Relaxed structures from a DFT study of the B20 CoSi(001) / 7 atomic planes of N-terminated rock-salt TaN(111) / B20 CoSi(001) junction

They can include metastable forms and reference structures, such as a clean host or a free molecule. Learned potentials proposed many of the starting structures, and made any amorphous part.

The stack (Co100N48Si100Ta36), relaxed in r2SCAN under constraints:
284
Lattice="6.2043 0 0 -3.1022 15.7141 0 0 0 44" pbc="T T F"
Co 0.617 0.257 5.981
Si -0.353 2.484 6.03
Co 3.719 3.4 5.981
Si 2.749 5.627 6.03
Co 0.617 6.543 5.981
Si -0.353 8.77 6.03
Co 3.719 9.686 5.981
Si 2.749 11.913 6.03
Co 0.617 12.829 5.981
Si -0.353 15.055 6.03
Si 2.171 1.9 6.848
Si -0.931 5.043 6.848
Si 2.171 8.185 6.848
Si -0.931 11.328 6.848
Si 2.171 14.471 6.848
Co 4.373 0.913 6.892
Co 1.271 4.056 6.892
Co 4.373 7.199 6.892
Co 1.271 10.341 6.892
Co -1.831 13.484 6.892
Co 2.175 0.002 8.16
Si 0.042 0.918 8.209
Co 5.277 3.145 8.16
Si 3.145 4.061 8.209
Co 2.175 6.288 8.16
Si 0.042 7.204 8.209
Co -0.928 9.431 8.16
Si 3.145 10.347 8.209
Co 2.175 12.573 8.16
Si 0.042 13.489 8.209
Si 3.723 1.503 9.027
Si 0.621 4.645 9.027
Si 3.723 7.788 9.027
Si 0.621 10.931 9.027
Si -2.481 14.074 9.027
Co 1.521 2.489 9.071
Co 4.623 5.632 9.071
Co 1.521 8.775 9.071
Co -1.581 11.918 9.071
Co 1.521 15.061 9.071
Co 0.617 0.268 10.348
Co 3.724 3.406 10.35
Co 0.616 6.551 10.339
Co 3.716 9.685 10.349
Si -0.354 2.494 10.4
Si 2.751 5.63 10.392
Si -0.36 8.781 10.397
Si 2.744 11.896 10.401
Co 0.613 12.83 10.35
Si -0.35 15.064 10.387
Si 2.181 1.913 11.21
Co 1.271 4.054 11.238
Si -0.925 5.041 11.194
Co 4.359 7.223 11.244
Si 2.169 8.194 11.213
Si -0.919 11.314 11.204
Co -1.831 13.487 11.204
Si 2.155 14.465 11.195
Co 4.377 0.926 11.254
Co 1.263 10.332 11.253
Co 2.21 0.04 12.511
Co 2.184 6.296 12.51
Si 0.047 7.22 12.538
Co 2.172 12.553 12.522
Si 0.059 0.949 12.568
Co 5.289 3.153 12.556
Si 3.138 4.047 12.593
Co -0.956 9.419 12.553
Si 3.114 10.322 12.637
Si 0.026 13.487 12.595
Si -2.504 14.113 13.245
Co 4.583 5.671 13.325
Co -1.581 11.875 13.347
Si 3.747 1.513 13.441
Si 0.666 4.627 13.381
Si 3.679 7.79 13.44
Co 1.536 8.769 13.447
Co 1.517 15.087 13.404
Co 1.558 2.494 13.466
Si 0.623 10.882 13.453
Co 0.687 0.248 14.624
Co 0.656 6.53 14.599
Si -0.346 8.65 14.723
Co 0.644 12.795 14.68
Si -0.291 2.404 14.805
Co 3.677 3.347 14.775
Si 2.735 5.579 14.871
Co 3.66 9.606 14.869
Si 2.728 11.807 14.94
Si -0.295 15.157 14.866
Si -0.927 5.058 15.273
Co -1.774 13.453 15.252
Si 2.305 14.372 15.423
Si -0.961 11.312 15.498
Co 4.477 0.896 15.647
Co 1.115 4.026 15.64
Co 4.422 7.113 15.587
Si 2.194 1.826 15.84
Co 1.073 10.001 15.818
Si 2.185 7.778 15.99
Ta 5.072 3.398 17.19
Ta -1.148 8.99 17.218
Ta -1.232 13.818 17.387
N 1.964 1.686 17.685
N 0.553 4.363 17.7
N -1.124 7.07 17.735
N 5.028 1.52 17.763
N 1.996 7.127 17.783
N 0.627 9.681 17.817
N 3.549 4.363 17.936
N 0.399 14.78 17.91
N -1.143 11.988 18.037
N -2.765 14.767 18.042
N 3.492 9.582 18.174
N 2.022 12.127 18.172
Ta 0.415 0.872 18.924
Ta 2.034 3.464 18.867
Ta 0.36 6.104 18.884
Ta 3.68 6.175 18.941
Ta 1.83 13.93 18.912
Ta 3.496 0.886 18.976
Ta 1.929 8.706 19.073
Ta 0.44 11.309 19.138
Ta 3.59 11.306 19.188
N 5.163 5.113 20.024
N 0.535 2.637 20.144
N 1.934 0.076 20.236
N 1.973 5.326 20.207
N 3.471 2.582 20.281
N 0.426 13.101 20.313
N 1.947 15.63 20.286
N 0.516 7.793 20.386
N 3.484 7.786 20.367
N -1.131 10.431 20.42
N 1.971 10.379 20.467
N 3.458 12.98 20.46
Ta 3.66 4.435 21.305
Ta 5.222 1.835 21.401
Ta 0.331 4.345 21.431
Ta -1.079 6.88 21.445
Ta -2.594 14.737 21.411
Ta 0.219 14.811 21.509
Ta 1.909 1.796 21.646
Ta 3.572 9.472 21.731
Ta 0.278 9.664 21.694
Ta 1.817 12.124 21.714
Ta -1.047 12.198 21.726
Ta 2.069 6.971 21.792
N 3.606 0.889 22.614
N 2.034 3.623 22.641
N 0.302 0.826 22.685
N 5.046 3.54 22.751
N 2.006 13.995 22.796
N 3.629 5.998 22.892
N 0.378 6.052 22.878
N -1.049 8.574 22.924
N 1.855 8.706 22.929
N 3.516 11.415 22.887
N -1.332 13.948 22.917
N 0.281 11.171 23.104
Ta 1.934 0.139 23.916
Ta 3.485 2.563 23.932
Ta 0.425 13.074 24.016
Ta 4.939 0.077 24.104
Ta 3.547 7.851 24.113
Ta 2.034 10.465 24.09
Ta 1.98 5.138 24.158
Ta 5.007 5.162 24.309
Ta 0.427 7.904 24.401
Ta 3.501 13.18 24.448
N 2.003 1.781 25.027
N 0.344 14.905 24.952
N 1.971 6.898 25.094
N 1.931 12.294 25.117
N -2.749 15.096 25.23
N 4.856 1.686 25.273
N 0.454 4.31 25.31
N -1.13 6.937 25.33
N 3.539 4.164 25.36
N 3.556 9.583 25.413
N -1.126 12.498 25.369
N 0.623 9.575 25.494
Ta 0.406 2.421 25.824
Ta -1.003 10.62 25.894
Si 3.379 3.367 27.126
Si -2.727 15.356 27.083
Co 4.549 1.094 27.204
Co 4.517 7.094 27.336
Si 3.287 9.206 27.255
Co -1.672 13.205 27.311
Co 1.185 4.141 27.442
Co 1.151 10.21 27.427
Si 0.364 6.224 27.621
Si 0.467 12.405 27.584
Si -0.262 15.106 27.92
Co 1.886 1.559 28.101
Si 2.825 5.701 28.129
Si 2.817 11.878 28.096
Si -0.356 8.704 28.204
Co 1.926 14.065 28.234
Si -0.369 2.595 28.275
Co 1.872 7.793 28.342
Co -1.273 10.803 28.281
Co 4.94 4.699 28.372
Co 5.918 0.578 29.435
Si 3.759 1.515 29.428
Co 2.749 3.756 29.496
Co 2.751 10.012 29.511
Co -0.303 13.168 29.532
Si -2.399 14.071 29.468
Si 0.628 4.663 29.631
Co -0.358 6.892 29.645
Si 3.748 7.792 29.566
Si 0.625 10.908 29.612
Si 1.24 2.094 30.305
Si 1.237 14.701 30.314
Co -0.977 15.673 30.334
Co 5.186 3.077 30.431
Si 4.268 5.246 30.43
Si 1.21 8.397 30.424
Si -1.916 11.537 30.386
Co 2.118 12.514 30.411
Co 2.105 6.225 30.46
Co -1.013 9.365 30.452
Co 4.306 0.861 31.652
Si 3.324 3.067 31.731
Co 1.203 3.979 31.713
Co 4.292 7.157 31.735
Co 1.208 10.3 31.722
Si 0.243 12.531 31.74
Co -1.891 13.452 31.679
Si -2.859 15.66 31.692
Si 0.233 6.217 31.782
Si 3.329 9.374 31.755
Si -0.344 2.486 32.549
Si -0.342 15.079 32.518
Co 1.855 1.503 32.579
Co 4.949 4.645 32.611
Si 2.754 5.644 32.575
Co 1.851 7.804 32.614
Si -0.347 8.796 32.574
Co -1.249 10.957 32.598
Si 2.763 11.95 32.554
Co 1.864 14.103 32.58
Co 5.866 0.606 33.872
Si 3.734 1.522 33.921
Co 2.764 3.749 33.872
Si 0.632 4.665 33.921
Co -0.338 6.892 33.872
Si 3.734 7.808 33.921
Co 2.764 10.035 33.872
Si 0.632 10.951 33.921
Co -0.338 13.177 33.872
Si -2.47 14.093 33.921
Si 1.211 2.107 34.739
Si 4.313 5.249 34.739
Si 1.211 8.392 34.739
Si -1.891 11.535 34.739
Si 1.211 14.678 34.739
Co 5.213 3.093 34.783
Co 2.111 6.236 34.783
Co -0.991 9.379 34.783
Co 2.111 12.522 34.783
Co -0.991 15.664 34.783
Co 4.309 0.861 36.05
Co 1.207 4.004 36.05
Co 4.309 7.147 36.05
Co 1.207 10.29 36.05
Co -1.895 13.433 36.05
Si 3.339 3.088 36.099
Si 0.237 6.231 36.099
Si 3.339 9.374 36.099
Si 0.237 12.517 36.099
Si -2.865 15.659 36.099
Si -0.341 2.504 36.917
Si 2.76 5.647 36.917
Si -0.342 8.789 36.917
Si 2.76 11.932 36.917
Si -0.342 15.075 36.917
Co 1.86 1.517 36.962
Co 4.962 4.66 36.962
Co 1.86 7.803 36.962
Co -1.242 10.945 36.962
Co 1.86 14.088 36.962

The stack (Co100N48Si100Ta36), relaxed in r2SCAN under constraints:
284
Lattice="6.2043 0 0 -3.1022 15.7141 0 0 0 44" pbc="T T F"
Co 0.721 0.781 5.27
Si -0.249 3.008 5.319
Co 3.823 3.924 5.27
Si 2.853 6.151 5.319
Co 0.721 7.067 5.27
Si -0.249 9.294 5.319
Co 3.823 10.21 5.27
Si 2.853 12.436 5.319
Co 0.721 13.352 5.27
Si -0.249 15.579 5.319
Si 2.274 2.424 6.137
Si -0.828 5.566 6.137
Si 2.274 8.709 6.137
Si -0.828 11.852 6.137
Si 2.274 14.995 6.137
Co 4.476 1.437 6.181
Co 1.374 4.58 6.181
Co 4.476 7.722 6.181
Co 1.374 10.865 6.181
Co -1.728 14.008 6.181
Co 2.278 0.526 7.449
Co 5.38 3.669 7.449
Co 2.278 6.812 7.449
Co -0.824 9.954 7.449
Co 2.278 13.097 7.449
Si 0.146 1.442 7.498
Si 3.248 4.585 7.498
Si 0.146 7.728 7.498
Si 3.248 10.87 7.498
Si 0.146 14.013 7.498
Si 3.827 2.026 8.316
Si 0.724 5.169 8.316
Si 3.827 8.312 8.316
Si 0.724 11.455 8.316
Si -2.378 14.598 8.316
Co 1.625 3.013 8.36
Co 4.727 6.156 8.36
Co 1.625 9.299 8.36
Co -1.478 12.442 8.36
Co 1.625 15.584 8.36
Co 0.718 0.781 9.625
Co 3.823 3.942 9.632
Co 0.724 7.084 9.643
Co 3.823 10.211 9.649
Co 0.713 13.341 9.635
Si -0.251 3.016 9.669
Si 2.853 6.172 9.687
Si -0.25 9.305 9.7
Si 2.847 12.423 9.691
Si -0.255 15.569 9.671
Co 4.478 1.435 10.499
Si 2.28 2.426 10.472
Co 1.37 4.601 10.521
Si -0.828 5.588 10.495
Si 2.279 8.719 10.512
Si -0.826 11.84 10.509
Co -1.737 13.999 10.523
Si 2.277 14.976 10.478
Co 4.475 7.74 10.553
Co 1.365 10.86 10.557
Co 2.289 0.528 11.776
Si 0.138 1.442 11.841
Co 5.395 3.696 11.782
Co 2.292 6.838 11.834
Co 2.272 13.086 11.82
Si 3.245 4.622 11.851
Si 0.154 7.74 11.889
Co -0.828 9.95 11.861
Si 3.229 10.87 11.911
Si 0.133 14.013 11.859
Si 3.85 2.026 12.608
Co 1.621 3.025 12.632
Co 1.629 15.569 12.645
Si 0.742 5.196 12.664
Co 4.734 6.196 12.705
Si 3.838 8.313 12.732
Si 0.725 11.439 12.744
Co -1.506 12.435 12.683
Si -2.387 14.576 12.666
Co 1.643 9.301 12.76
Co 0.759 0.756 13.921
Co 3.807 3.921 13.921
Co 0.812 7.062 14.049
Co 0.731 13.366 13.952
Si -0.244 3.044 14.06
Si -0.22 9.246 14.106
Co 3.801 10.168 14.082
Si 2.924 6.133 14.247
Si -0.186 15.551 14.183
Si 2.817 12.41 14.267
Co 4.578 1.374 14.724
Si 2.311 2.316 14.656
Si -0.837 5.439 14.737
Co 1.29 4.583 14.781
Si -0.863 11.912 14.76
Co -1.77 13.993 14.777
Si 2.32 14.952 14.795
Si 2.334 8.639 14.907
Co 4.566 7.681 14.982
Co 1.213 10.77 15.007
Ta 0.451 1.879 16.532
Ta 0.512 7.048 16.618
Ta -1.111 9.958 16.581
Ta 3.627 2.045 16.889
N -1.212 7.972 17.028
N 0.589 10.743 17.297
N 5.258 2.951 17.444
N 1.921 2.862 17.547
N 2.004 8.063 17.464
N 3.643 10.773 17.537
N 0.494 5.423 17.612
N 0.471 0.301 17.656
N 3.552 0.324 17.72
N 3.616 5.419 17.691
N -1.06 13.482 17.693
N 2.055 13.452 17.75
Ta 0.491 12.452 18.298
Ta 3.52 7.25 18.447
Ta 2.027 4.518 18.519
Ta 2.045 9.832 18.697
Ta 3.607 12.419 18.663
Ta -1.123 15.28 18.675
Ta 5.118 4.476 18.78
Ta 2.005 15.259 18.778
N 3.679 8.875 19.82
N 1.907 11.596 19.822
N 3.589 3.676 19.924
N -1.066 6.283 19.912
N 2.217 6.298 19.916
N 0.519 9.065 19.912
N -0.991 11.783 19.93
N 0.513 3.768 19.99
N -2.533 14.335 20.026
N 0.476 14.273 19.994
N 5.084 1.073 20.101
N 1.997 1.015 20.271
Ta -0.841 8.025 21.023
Ta 3.629 10.67 21.021
Ta 2.07 2.995 21.137
Ta 0.613 5.641 21.141
Ta 2.013 8.057 21.085
Ta 0.37 10.858 21.131
Ta 2.121 13.266 21.064
Ta 5.059 2.727 21.331
Ta 3.761 5.366 21.345
Ta 3.564 0.21 21.435
Ta 0.354 0.388 21.398
Ta -0.955 13.456 21.38
N 3.644 7.329 22.3
N -1.022 9.763 22.296
N 2.113 9.892 22.338
N -0.888 4.626 22.356
N 2.02 4.575 22.407
N 3.57 12.508 22.358
N 3.55 2.046 22.524
N 0.462 7.204 22.474
N 0.609 12.449 22.463
N 2.141 14.986 22.509
N 0.513 2.09 22.586
N -1.197 15.183 22.689
Ta 2.129 6.343 23.492
Ta 0.661 8.922 23.576
Ta 0.537 14.21 23.67
Ta 3.791 8.911 23.794
Ta 2.126 11.618 23.834
Ta 2.238 1.193 23.858
Ta 0.108 3.727 23.973
Ta -2.505 14.267 24.087
N 3.771 5.621 24.638
N 2.18 8.149 24.602
N 0.625 10.668 24.733
N 3.713 10.718 24.676
N 1.753 2.884 24.844
N -0.927 8.149 24.784
N -0.977 13.303 24.849
N 2.128 13.283 24.85
N 3.679 0.241 24.93
N 0.672 5.465 24.867
N 0.648 0.211 25.171
N 4.89 3.067 25.284
Ta 3.053 4.115 25.627
Ta -0.898 11.506 25.575
Ta -0.896 6.422 25.66
Ta 5.197 1.107 25.77
Co 4.696 3.315 27.348
Co 1.295 0.293 27.363
Co 1.382 12.825 27.407
Si 0.361 14.982 27.416
Co 1.354 6.517 27.482
Si 0.488 8.682 27.496
Co -1.654 9.661 27.491
Si 0.634 2.448 27.619
Si 3.577 5.699 27.593
Si 3.482 11.795 27.552
Si 2.972 1.832 28.072
Si 2.911 8.145 28.14
Si 2.906 14.4 28.11
Co 5.069 0.814 28.235
Si -0.092 4.971 28.186
Si -0.111 11.256 28.162
Co -1.118 13.412 28.242
Co 2.165 4.019 28.262
Co -1.047 7.166 28.304
Co 2.025 10.265 28.36
Co -0.2 15.674 29.544
Si 0.775 0.842 29.59
Co -0.15 3.092 29.603
Si 3.955 4.007 29.609
Co 2.943 6.252 29.639
Si 0.817 7.164 29.627
Co -0.146 9.377 29.615
Si 3.921 10.296 29.615
Co 2.917 12.539 29.6
Si 0.781 13.452 29.56
Si 4.458 1.458 30.405
Co 2.283 2.44 30.44
Si 1.409 4.609 30.424
Si 4.489 7.763 30.433
Si 1.377 10.896 30.439
Co -0.82 11.877 30.443
Si -1.735 14.037 30.386
Co 2.261 15.016 30.44
Co -0.792 5.586 30.465
Co 2.29 8.724 30.491
Co 1.374 0.217 31.73
Co 4.486 3.356 31.747
Co 1.365 12.806 31.733
Si 0.42 2.431 31.79
Si 3.529 5.574 31.8
Co 1.384 6.504 31.761
Si 0.417 8.728 31.801
Co -1.72 9.657 31.756
Si 3.512 11.877 31.785
Si 0.4 15.013 31.773
Co 5.128 0.868 32.631
Si 2.93 1.856 32.591
Co 2.036 4.005 32.641
Si -0.161 5 32.603
Co -1.067 7.154 32.642
Si 2.94 8.15 32.611
Co 2.031 10.309 32.644
Si -0.173 11.298 32.597
Co -1.078 13.447 32.63
Si 2.926 14.431 32.587
Co -0.161 3.105 33.916
Co 2.941 6.247 33.916
Co -0.161 9.39 33.916
Co 2.941 12.533 33.916
Co -0.161 15.676 33.916
Si 0.809 0.878 33.965
Si 3.911 4.021 33.965
Si 0.809 7.163 33.965
Si 3.911 10.306 33.965
Si 0.809 13.449 33.965
Si 4.49 1.462 34.782
Co 2.288 2.449 34.827
Si 1.388 4.605 34.782
Co -0.814 5.592 34.827
Si 4.49 7.748 34.782
Co 2.288 8.735 34.827
Si 1.388 10.891 34.782
Co -0.814 11.877 34.827
Si -1.714 14.033 34.782
Co 2.288 15.02 34.827
Co 1.384 0.217 36.093
Si 0.414 2.444 36.142
Co 4.486 3.36 36.093
Si 3.516 5.587 36.142
Co 1.384 6.503 36.093
Si 0.414 8.729 36.142
Co -1.718 9.645 36.093
Si 3.516 11.872 36.142
Co 1.384 12.788 36.093
Si 0.414 15.015 36.142
Co 5.14 0.873 37.005
Si 2.938 1.859 36.961
Co 2.038 4.015 37.005
Si -0.164 5.002 36.961
Co -1.065 7.158 37.005
Si 2.938 8.145 36.961
Co 2.038 10.301 37.005
Si -0.164 11.288 36.961
Co -1.065 13.444 37.005
Si 2.938 14.431 36.961

The stack (Co100N48Si100Ta36), relaxed in r2SCAN under constraints:
284
Lattice="6.2043 0 0 -3.1022 15.7141 0 0 0 44" pbc="T T F"
Co 0.514 0.257 5.185
Si -0.456 2.484 5.234
Co 3.616 3.4 5.185
Si 2.646 5.627 5.234
Co 0.514 6.543 5.185
Si -0.456 8.77 5.234
Co 3.616 9.686 5.185
Si 2.646 11.913 5.234
Co 0.514 12.829 5.185
Si -0.456 15.055 5.234
Co 4.269 0.913 6.096
Si 2.068 1.9 6.052
Co 1.167 4.056 6.096
Si 5.17 5.043 6.052
Co 4.269 7.199 6.096
Si 2.068 8.185 6.052
Co 1.167 10.341 6.096
Si -1.035 11.328 6.052
Co -1.935 13.484 6.096
Si 2.068 14.471 6.052
Co 2.071 0.002 7.364
Si -0.061 0.918 7.413
Co 5.173 3.145 7.364
Si 3.041 4.061 7.413
Co 2.071 6.288 7.364
Si -0.061 7.204 7.413
Co -1.031 9.431 7.364
Si 3.041 10.347 7.413
Co 2.071 12.573 7.364
Si -0.061 13.489 7.413
Si 3.62 1.503 8.231
Si 0.518 4.645 8.231
Si 3.62 7.788 8.231
Si 0.518 10.931 8.231
Si -2.585 14.074 8.231
Co 1.418 2.489 8.275
Co 4.52 5.632 8.275
Co 1.418 8.775 8.275
Co -1.684 11.918 8.275
Co 1.418 15.061 8.275
Co 0.51 0.258 9.555
Si -0.454 2.483 9.596
Co 3.62 3.404 9.554
Si 2.649 5.627 9.594
Co 0.521 6.551 9.55
Si -0.458 8.777 9.591
Co 3.613 9.691 9.551
Si 2.637 11.923 9.601
Co 0.507 12.833 9.556
Si -0.462 15.055 9.597
Co 4.269 0.915 10.442
Si 2.071 1.895 10.41
Co 1.175 4.059 10.448
Si 5.182 5.042 10.405
Co 4.274 7.203 10.443
Si 2.07 8.187 10.401
Co 1.153 10.355 10.448
Si -1.039 11.33 10.402
Co -1.954 13.49 10.449
Si 2.061 14.47 10.415
Co 2.073 0.004 11.722
Co 5.198 3.158 11.722
Co 2.099 6.288 11.732
Co -1.04 9.43 11.725
Si -0.072 0.924 11.798
Si 3.053 4.055 11.778
Si -0.048 7.203 11.763
Si 3.017 10.354 11.773
Co 2.037 12.575 11.754
Si -0.09 13.505 11.799
Si 3.636 1.493 12.582
Co 1.417 2.494 12.615
Si 0.553 4.648 12.597
Co 4.554 5.654 12.616
Si 3.631 7.798 12.572
Co 1.422 8.805 12.594
Si 0.493 10.949 12.601
Co -1.721 11.919 12.568
Si -2.61 14.076 12.599
Co 1.405 15.055 12.615
Co 0.539 0.233 13.901
Co 3.629 3.37 13.878
Co 0.569 6.562 13.892
Si -0.439 8.749 13.92
Co 3.551 9.64 13.934
Si 2.712 5.588 13.989
Si 2.572 11.913 14.048
Co 0.47 12.815 13.995
Si -0.413 2.501 14.077
Si -0.417 15.049 14.124
Si -1.193 11.275 14.609
Co 4.331 0.863 14.748
Si 2.081 1.81 14.698
Si 5.203 4.882 14.669
Si 2.028 8.149 14.703
Co -2.015 13.458 14.747
Co 1.183 4.133 14.78
Co 4.334 7.191 14.778
Si 2.082 14.456 14.785
Co 1.02 10.292 14.899
Ta -1.248 9.364 16.403
Ta 2.953 6.165 16.607
Ta 0.053 6.287 16.627
Ta 0.195 12.188 16.572
Ta 0.163 1.326 16.663
Ta 3.282 11.876 16.68
N 4.61 7.382 16.784
Ta 3.296 1.429 16.976
N 0.489 10.193 17
N 1.594 7.437 17.242
N 3.4 10.031 17.44
N -1.44 12.942 17.371
N 1.782 12.897 17.413
N 4.913 2.323 17.617
N 1.619 2.281 17.709
N -2.94 15.43 17.684
N 0.158 15.401 17.719
N 3.271 4.777 17.877
N 0.06 4.866 17.912
Ta 1.831 9.287 18.5
Ta -1.402 14.593 18.633
Ta 1.633 3.94 18.754
Ta 4.771 3.835 18.949
Ta 1.716 14.525 18.872
N 0.197 8.292 19.811
N 3.164 8.27 19.796
N 1.626 10.794 19.814
N 3.285 13.549 19.905
N 0.133 13.56 19.883
N 4.781 0.407 20.13
N -1.477 10.899 20.093
N 1.727 0.326 20.184
N 0.136 3.11 20.195
N 3.248 3.094 20.178
N 1.69 5.457 20.251
N 4.789 5.461 20.284
Ta 4.738 7.406 20.744
Ta 1.651 7.26 20.861
Ta 0.018 10.073 21.053
Ta 3.22 10.111 21.117
Ta 1.704 12.481 21.087
Ta -1.365 12.729 21.098
Ta 1.72 2.133 21.211
Ta -2.935 15.245 21.273
Ta 0.259 15.106 21.418
Ta 4.804 1.931 21.453
Ta 0.117 4.755 21.699
Ta 3.272 4.773 21.69
N 0.198 11.72 22.088
N 0.137 6.7 22.192
N 3.25 6.714 22.181
N -1.409 8.996 22.193
N 1.687 9.069 22.255
N 1.702 3.8 22.401
N 3.283 11.782 22.374
N 1.795 14.214 22.425
N 0.206 1.238 22.515
N 3.186 1.199 22.509
N 4.792 3.845 22.502
N -1.435 14.255 22.517
Ta 0.201 8.286 23.572
Ta 3.21 8.327 23.592
Ta 1.667 0.296 23.651
Ta 2.961 13.22 23.828
N -1.402 7.555 24.612
N 1.692 7.426 24.66
N 0.066 9.984 24.692
N 1.737 2.118 24.799
N 3.184 9.942 24.832
N -2.965 15.053 24.791
N 0.279 4.888 24.941
N 0 15.034 24.878
N 3.222 4.9 24.987
N 1.535 12.587 24.985
N 4.755 2.082 25.177
Ta 4.734 0.146 25.472
Ta 0.22 3.047 25.542
Ta 4.836 5.882 25.497
N -1.761 12.46 25.46
Ta 3.146 3.067 25.675
Ta 1.553 10.692 25.683
Ta -1.445 10.518 25.871
Ta 1.78 5.994 25.985
Ta -0.051 13.376 25.958
Co -2.085 12.468 27.578
Co 1.045 2.996 27.742
Si 3.085 8.298 27.729
Si -0.031 5.239 27.809
Co 3.996 6.167 27.769
Co 0.99 9.274 27.765
Si 0.102 11.421 27.842
Si 3.161 14.6 27.763
Co 1.065 15.428 27.784
Si 3.173 1.882 27.902
Si 5.67 1.421 28.408
Si -0.625 7.742 28.439
Si 2.57 10.871 28.39
Co 4.723 3.589 28.546
Si 2.526 4.582 28.481
Co -1.508 9.866 28.509
Si -0.621 14.032 28.525
Co 1.59 6.765 28.625
Co 1.615 13.026 28.59
Co 1.597 0.447 28.694
Co 2.498 2.712 29.913
Si 0.354 3.627 29.926
Co -0.646 5.867 29.896
Co 2.514 9.011 29.891
Si 0.366 9.893 29.92
Co -0.608 12.119 29.885
Si 3.481 13.033 29.885
Co 2.516 15.27 29.922
Si 3.486 0.438 29.972
Si 3.433 6.808 29.962
Si 4.046 4.215 30.72
Si 0.92 7.372 30.737
Si 4.053 10.499 30.712
Si 0.951 13.629 30.721
Si 0.931 1.07 30.763
Co 4.939 2.054 30.789
Co 1.817 5.201 30.79
Co -1.264 8.356 30.795
Co 1.855 11.468 30.763
Co -1.265 14.6 30.8
Si 3.072 2.042 32.116
Co 0.93 2.97 32.07
Si -0.038 5.191 32.112
Co 4.034 6.106 32.065
Si 3.068 8.339 32.111
Co 0.936 9.258 32.069
Si -0.021 11.473 32.1
Co -2.158 12.387 32.056
Si 3.075 14.604 32.116
Co 0.941 15.521 32.085
Si 5.59 1.467 32.925
Si 2.487 4.61 32.92
Si -0.614 7.754 32.924
Si 2.496 10.894 32.912
Si -0.609 14.029 32.927
Co 1.589 0.474 32.97
Co 4.688 3.621 32.965
Co 1.586 6.768 32.964
Co -1.511 9.911 32.963
Co 1.59 13.04 32.96
Co 2.498 2.709 34.239
Co -0.604 5.852 34.239
Co 2.498 8.995 34.239
Co -0.604 12.137 34.239
Co 2.498 15.28 34.239
Si 3.468 0.482 34.288
Si 0.366 3.625 34.288
Si 3.468 6.768 34.288
Si 0.366 9.911 34.288
Si 3.468 13.053 34.288
Si 0.945 1.067 35.106
Si 4.047 4.209 35.106
Si 0.945 7.352 35.106
Si 4.047 10.495 35.106
Si 0.945 13.638 35.106
Co 4.947 2.053 35.15
Co 1.845 5.196 35.15
Co -1.258 8.339 35.15
Co 1.845 11.482 35.15
Co -1.257 14.625 35.15
Co 0.941 2.964 36.418
Co 4.043 6.107 36.418
Co 0.941 9.25 36.418
Co -2.162 12.393 36.418
Co 0.941 15.535 36.418
Si 3.073 2.048 36.467
Si -0.029 5.191 36.467
Si 3.073 8.334 36.467
Si -0.029 11.477 36.467
Si 3.073 14.619 36.467
Co 1.594 0.477 37.329
Si 5.597 1.464 37.285
Co 4.696 3.62 37.329
Si 2.494 4.607 37.285
Co 1.594 6.763 37.329
Si -0.608 7.749 37.285
Co -1.509 9.905 37.329
Si 2.494 10.892 37.285
Co 1.594 13.048 37.329
Si -0.608 14.035 37.285
